compound, system, method, remark, result
non-crystalline GeSe, "reaction Ge-Ge + CH3OH → Ge-OCH3 + H-Ge of one molecule with one Ge-Ge bond, at one 2.72 Å bond picked as typical, with the attacked Ge bonded to 2 Se and 1 Ge, and the leaving Ge to 2 Se and 2 Ge at angles of 114°, 115° and 127° to the bond", r2SCAN+rVV10, "barely checked against measurements; a learned potential made the glass; probably about 0.2 eV too low, to judge by coupled cluster on molecules; includes a lasting rearrangement of the glass", TS energy (relative to the isolated molecule and bare glass) 1.88 eV
amorphous ZnSnO3, "reaction Zn-O + H2O → Zn-OH + H-O of one molecule with one Zn-O bond, at one 2.01 Å bond picked for a low transition state, with the attacked Zn bonded to 4 O, and the leaving O to 2 Sn and 1 Zn at angles of 98° and 132° to the bond", r2SCAN on r2SCAN+rVV10 geometries, "barely checked against measurements; a learned potential made the glass; other bonds change too; probably about 0.2 eV too low, to judge by coupled cluster on molecules; the search is unsure in glasses with a metal; includes a lasting rearrangement of the glass", TS energy (relative to the isolated molecule and bare glass) 0.20 eV
amorphous CaMgSi2O6, "reaction Ca-O + NH3 → Ca-NH2 + H-O of one molecule with one Ca-O bond, mean over 3 typical bonds", r2SCAN+rVV10, "barely checked against measurements; a learned potential made the glass; probably about 0.2 eV too low, to judge by coupled cluster on molecules; the search is unsure in glasses with a metal; many such bonds gave no path; at some sites the attacked bond doesn't fully break; at some sites it includes a lasting rearrangement of the glass; at some sites a higher saddle may lie on the way", TS energy (relative to the isolated molecule and bare glass) 1.80 eV
non-crystalline GeS₂, "reaction Ge-S + H2 → Ge-H + H-S of one molecule with one Ge-S bond, at one 2.22 Å bond picked as typical, with the attacked Ge bonded to 4 S, and the leaving S to 2 Ge at an angle of 106° to the bond", rev-vdW-DF2 on r2SCAN+rVV10 geometries, "barely checked against measurements; a learned potential made the glass; probably about 0.2 eV too low, to judge by coupled cluster on molecules", TS energy (relative to the isolated molecule and bare glass) 1.93 eV; activation energy relative to the molecule's lowest-energy state next to the bond 2.01 eV
"bare θ-TaN(0001), Ta-terminated", "etch step SF6(g) → 3 F (each on 1 Ta) + SF3 (near the surface, with no covalent bond to it), where the SF3 is held as a cation (SF6 breaking its S-F bond), 0.89 nm² cell", r2SCAN+rVV10, "not checked against measurements; its electronic state is in doubt; the surface is metastable, as it has a lower form", ETS relative to the separated reactants -0.12 eV
non-crystalline GeSe₂, "reaction Ge-Se + H2O → Ge-OH + H-Se of one molecule with one Ge-Se bond, at one 2.4 Å bond picked for a low product, with the attacked Ge bonded to 4 Se, and the leaving Se to 1 Se and 1 Ge at an angle of 108° to the bond", r2SCAN on r2SCAN+rVV10 geometries, "barely checked against measurements; a learned potential made the glass; probably about 0.2 eV too low, to judge by coupled cluster on molecules; a higher saddle may lie on the way", TS energy (relative to the isolated molecule and bare glass) 0.97 eV; activation energy relative to the molecule's lowest-energy state next to the bond 0.99 eV
non-crystalline Al₂SiO₅, "reaction Al-O + HCl → Al-Cl + H-O of one molecule with one Al-O bond, at one 1.92 Å bond picked for a low transition state, with the attacked Al bonded to 5 O, and the leaving O to 3 Al at angles of 124° and 127° to the bond", PBE0-D3(BJ) on r2SCAN+rVV10 geometries, "barely checked against measurements; a learned potential made the glass; probably about 0.2 eV too low, to judge by coupled cluster on molecules; the search is unsure in glasses with a metal", TS energy (relative to the isolated molecule and bare glass) -0.27 eV; activation energy relative to the molecule's lowest-energy state next to the bond 0.34 eV
α-cristobalite SiO₂(101) with 4.9 Q3 silanols (single Si-OH) per nm², "reaction O-H* + Cr(acac)3 → O-Cr(acac)2* + Hacac (first ligand exchange), 1.63 nm² cell", HSE06-D3(BJ)//r2SCAN+rVV10, r2SCAN+rVV10 missed its lab check on barriers; a structure isn't fully relaxed; the saddle may be that of another motion, TS energy vs. separated reactants -0.36 eV